DFT results

We ran LDA on ordered Sc$_4$Sn$_{0.5}$Ge$_{1.5}$N in Amm2 (remark: doubtful: it includes the strain energy of another functional's geometry) and found that its ΔH$_f$ is -1.25 eV atom⁻¹.